{"formula": "ordered Ga0.75Al0.25As", "sg": "Cm", "case": "-4.5% (010) biaxial strain", "xc": "GFN1-xTB (tight binding)", "energy relative to the unstrained cell [meV/atom]": 31.45, "mean in-plane stress, positive in tension [GPa]": -4.383}
{"formula": "Pb5SSeTe3", "sg": "I4mm", "case": "+1.6% strain along the [001] axis, no transverse cell relaxation", "xc": "LDA", "energy relative to the unstrained cell [meV/atom]": 1.999, "uniaxial stress, positive in tension [GPa]": 1.210}
{"formula": "SiO2", "sg": "Fddd", "case": "+1% strain along the [100] axis, no transverse cell relaxation", "xc": "BKS (force field)", "energy relative to the unstrained cell [meV/atom]": 0.969, "uniaxial stress, positive in tension [GPa]": 2.266}
{"formula": "In3Ga4P7", "sg": "R3m", "case": "-1.5% biaxial strain in the (0001) plane", "xc": "PET-OMat-S (machine-learned potential)", "energy relative to the unstrained cell [meV/atom]": 4.954, "mean in-plane stress, positive in tension [GPa]": -2.304}
{"formula": "Ni7Si4", "sg": "P-6m2", "case": "+1% (0001) biaxial strain, out-of-plane dimension fixed", "xc": "MACE-MPA-0 (machine-learned potential)", "energy relative to the unstrained cell [meV/atom]": 3.439, "mean in-plane stress, positive in tension [GPa]": 4.661}
{"formula": "HfSnS2Se2", "case": "2D form, +1.5% uniaxial strain along the shortest lattice vector, other dimensions fixed", "xc": "GGA-PBE", "energy relative to the unstrained cell [meV/atom]": 1.790, "uniaxial stress, positive in tension [N/m]": 0.993}
{"formula": "Ga", "sg": "Cmce", "case": "+2% uniaxial strain along [010], other dimensions held", "xc": "PET-OMat-S (machine-learned potential)", "energy relative to the unstrained cell [meV/atom]": 2.225, "uniaxial stress, positive in tension [GPa]": 1.704}
{"formula": "Mn2SeSO8", "sg": "Amm2", "case": "-1% (001) biaxial strain", "xc": "CHGNet 0.3.0 (machine-learned potential)", "energy relative to the unstrained cell [meV/atom]": 0.758, "mean in-plane stress, positive in tension [GPa]": -0.911}